Calculated properties

We ran rev-vdW-DF2//r2SCAN+rVV10 on the reaction C3H3N2* + H* → imidazole at a full inhibitor layer of imidazole (bound by imidazole + OH* → C3H3N2* + H2O; 3.3 per nm²) on amorphous HfO₂ with 6.7×10¹⁴ OH/cm² (supercell area of 1.19 nm²) (remark: r2SCAN+rVV10 missed its lab check on layers' densities and losses; one patch of a glass that a learned potential made; other bonds change too) and found that its reaction energy ΔE, products in the adsorbed state is -0.28 eV, its reaction energy to the separated products is 1.62 eV and its by-product desorption energy is 1.90 eV.